Compound  Case  Method  Remark  Result
zircon-type hafnium silicate  silicon–oxygen divacancy (Va$_{Si}$–Va$_{O}$), charge -3, spin 1/2, about Cs symmetry, nucleus: Hf with 7 O at 1.98 to 2.37 Å, 3.64 Å from the atom with the most spin  DD-PBE0 on HSE06 geometries  -  spin density integrated over the atom's Voronoi cell 0.193 electrons
OH/H-terminated Si(100)-(2×1) (one of each per dimer, all OH on the same side of the dimer row)  surface Si atom (bonded to 3 Si, and to N of the adsorbate; 2.8 Å below the adsorbate-free surface's top heavy atom) beside reacted NF3 (split into N (on Si) and 3 × F (on Si)), surface coverage 0.85 nm⁻²  r²SCAN ΔSCF on r²SCAN+rVV10 geometries  other products may be lower  Si 2p3/2 XPS binding energy referred to the vacuum level of the surface before adsorption and calibrated to a single measured peak 104.24 eV; E$_{B}$(Si 2p3/2) − E$_{B}$(substrate Si 2p3/2) 0.67 eV; Si 2p3/2 BE shift from the substrate line (initial-state part only) 0.43 eV; Si 2p3/2 core-level shift from the substrate line (final-state part only) 0.24 eV